Simulation summary

Mg2Al2Se4S [P-3m1] was studied in r²SCAN+rVV10, where its total magnetic moment per atom equals 0.00 μ_B/atom. LaHf2N3 [P-3m1] was studied in DFT-r2SCAN, where its total magnetic moment per atom equals 0.00 μ_B/atom. Within r²SCAN+rVV10, BaRhZn3 [Imma] is found to have a total magnetic moment per atom of 0.00 μ_B/atom. Within DFT-HSE06, Ti2Si2O7 [C2/m] is found to have a total magnetic moment per atom of 0.00 μ_B/atom. Within DFT-r2SCAN, Ni8Si [I4/mmm] is found to have a total magnetic moment per atom of 0.43 μ_B/atom. Within DFT-r2SCAN, LiMgPdSb [F-43m] is found to have a total magnetic moment per atom of 0.00 μ_B/atom. Within r²SCAN+U, CaPbTi2O6 [Amm2] is found to have a total magnetic moment per atom of 0.00 μ_B/atom. Within DFT-r2SCAN, ScAl2 [Cmmm] is found to have a total magnetic moment per atom of 0.00 μ_B/atom. Within r²SCAN+rVV10, PbBi2NiO6 [P21/c] is found to have a total magnetic moment per atom of 0.00 μ_B/atom. Within r²SCAN+rVV10, YHf3N4 [Pm-3m] is found to have a total magnetic moment per atom of 0.00 μ_B/atom. Within DFT-r2SCAN, Fe6CoGe [R-3m] is found to have a total magnetic moment per atom of 2.15 μ_B/atom. Within r²SCANh, Ba7MnTa16O48 [P-31m] (remark: the magnetic order is undecided) is found to have a total magnetic moment per atom of 0.07 μ_B/atom.